Zr₉S₂(101̄) surface (P2₁/c, monoclinic) by r²SCAN -> surface energy 1.68 J/m2
CrYTeO₆ (P3̄1c, trigonal) by r2SCAN+U -> largest atomic moment 2.42 μB, magnetisation 0.00 T, lead of parallel spins over the best other order -5 meV per magnetic atom
Li3Mg2ZnAs3 (Imm2) by DD-RSH-CAM with spin-orbit coupling -> calculated band gap 1.95 eV
ordered CaYTe₀.₅Se₁.₅ (R3̄m, rhombohedral) by r²SCAN -> volume 26.3 Å³/atom